{"compound": "brookite TiO2", "space_group": "Pbca", "system": "(010) surface, 13.8 Å film", "method": "PBEsol", "surface energy [J/m2]": 1.02, "measured": "TiO2 (brookite, Pbca): mean surface energy = 1 J/m² (calorimetry)"}
{"compound": "Ca2Si3C", "space_group": "R32, rhombohedral", "method": "PBEsol", "remark": "doubtful: it includes the strain energy of another functional's geometry", "energy of formation [eV/atom]": -0.15}
{"compound": "Ca2Cd6SiGe", "space_group": "P4mm", "method": "PET-MAD-S 1.6 (machine-learned potential)", "volume [Å³/atom]": 23.3}
{"compound": "Pb2SnSe2Te", "space_group": "I4/mmm, tetragonal", "method": "LDA", "remark": "without LO-TO splitting", "top optical phonon [cm-1]": 111}